Compound; Space group; Functional; Result
rhombohedral YCu2ScO4; R-3m, no. 166; DFT (r2SCAN); "density-of-states mass of the electrons 2.02 mₑ; density-of-states mass of the holes 15.56 mₑ; mean hole mass in r2SCAN 2.90 mₑ; electrons' least distance to the next band, among the states near their edge 0.68 eV; electron mass in the lightest direction 0.78 mₑ; electron mass in the heaviest direction 1.04 mₑ"
monoclinic LiTiO(AsO4); P21/c, no. 14; r2SCAN+rVV10; "density-of-states mass of the electrons 10.27 mₑ; density-of-states mass of the holes 8.71 mₑ; electrons' least distance to the next band, among the states near their edge 0.00 eV; electron mass in the lightest direction 3.38 mₑ; electron mass in the heaviest direction 10.35 mₑ; distance from the electrons' edge to the other spin's 0.00 eV"
Cs3AuI2; P-3m1; r2SCAN, without spin-orbit coupling, at 300 K; "density-of-states mass of the electrons 0.56 mₑ; density-of-states mass of the holes 8.64 mₑ"
orthorhombic MgBe3S4; Pmn21, no. 31; a calculation of effective masses (r2SCAN on HSE06's structure, without spin-orbit coupling); "density-of-states mass of the electrons 0.91 mₑ; density-of-states mass of the holes 1.35 mₑ; mean hole mass 1.16 mₑ; electrons' least distance to the next band, among the states near their edge 0.14 eV; electron mass in the lightest direction 0.37 mₑ; electron mass in the heaviest direction 0.72 mₑ"
BeAl2SiN4; Pc; a calculation of effective masses (r2SCAN on HSE06's structure, without spin-orbit coupling); "density-of-states mass of the electrons 0.96 mₑ; density-of-states mass of the holes 1.69 mₑ; mean hole mass 1.08 mₑ; electrons' least distance to the next band, among the states near their edge 0.14 eV; electron mass in the lightest direction 0.39 mₑ; electron mass in the heaviest direction 0.61 mₑ"
Rb3Na(TeO3)2; P-3; r2SCAN+rVV10; "density-of-states mass of the electrons 2.10 mₑ; density-of-states mass of the holes 2.10 mₑ; electrons' least distance to the next band, among the states near their edge 0.67 eV; electron mass in the lightest direction 1.23 mₑ; electron mass in the heaviest direction 1.83 mₑ; distance from the electrons' edge to the other spin's 0.00 eV"
trigonal GaGeAsO6; P312, no. 149; r2SCAN+rVV10; "density-of-states mass of the electrons 0.25 mₑ; density-of-states mass of the holes 8.49 mₑ; electrons' least distance to the next band, among the states near their edge 3.97 eV; electron mass in the lightest direction 0.25 mₑ; electron mass in the heaviest direction 0.27 mₑ; distance from the electrons' edge to the other spin's 0.00 eV"
hexagonal MnSe; P63mc, no. 186; r2SCAN+rVV10; "density-of-states mass of the electrons 3.16 mₑ; density-of-states mass of the holes 3.69 mₑ; electrons' least distance to the next band, among the states near their edge 0.00 eV; electron mass in the lightest direction 2.06 mₑ; electron mass in the heaviest direction 2.12 mₑ; distance from the electrons' edge to the other spin's 0.00 eV"
rhombohedral Sc2(CN2)3; R-3c, no. 167; a calculation of effective masses (r2SCAN on HSE06's structure, without spin-orbit coupling); "density-of-states mass of the electrons 8.35 mₑ; density-of-states mass of the holes 13.33 mₑ; mean hole mass 2.50 mₑ; electrons' least distance to the next band, among the states near their edge 0.00 eV; electron mass in the lightest direction 0.96 mₑ; electron mass in the heaviest direction 4.69 mₑ"
monoclinic Mg2CdBe2Te5; Cc, no. 9; r2SCAN+rVV10, without spin-orbit coupling, at 300 K; "density-of-states mass of the electrons 1.29 mₑ; density-of-states mass of the holes 1.04 mₑ"
rhombohedral LiDyO2; R-3m, no. 166; r2SCAN+rVV10; "density-of-states mass of the electrons 1.82 mₑ; density-of-states mass of the holes 8.14 mₑ; electrons' least distance to the next band, among the states near their edge 3.12 eV; electron mass in the lightest direction 0.73 mₑ; electron mass in the heaviest direction 1.04 mₑ; distance from the electrons' edge to the other spin's 0.00 eV"
tetrarooseveltite (BiAsO4); -; a calculation of effective masses (r2SCAN on HSE06's structure, without spin-orbit coupling); "density-of-states mass of the electrons 1.58 mₑ; density-of-states mass of the holes 3.01 mₑ; mean hole mass 1.27 mₑ; electrons' least distance to the next band, among the states near their edge 1.00 eV; electron mass in the lightest direction 0.55 mₑ; electron mass in the heaviest direction 0.70 mₑ"